{"formula": "orthorhombic Pb₂TiHfO₆", "sg": "Pmm2", "case": "neutral Oᵢ, pure-element reservoirs, 30-atom supercell", "xc": "revPBE", "remark": "doubtful: it includes the strain energy of another functional's geometry", "formation enthalpy [eV]": 1.35}
{"formula": "hexagonal Ir₃Pt(0001)", "sg": "P6₃/mmc", "case": "film 4.5 angstroms in thickness", "xc": "DFT-PBEsol", "WF [eV]": 5.56}